Simulation summary

r²SCAN+rVV10 run on bare β-Ga2O3(010), surface Ga atom (bonded to 4 O, and to Cl of the adsorbate; 0.3 Å below the adsorbate-free surface's top heavy atom) beside reacted HfCl4 (split into Cl3Hf (on Ga and O) and Cl (on Ga)), coverage 0.73 per nm² (remark: the surface is metastable, as it has a lower form; other products may be lower) finished: smallest bond length d(Ga–O) = 1.88 angstrom, longest Ga–O bond length = 2.01 angstrom, surface–adsorbate Ga–Cl bond length = 2.25 angstrom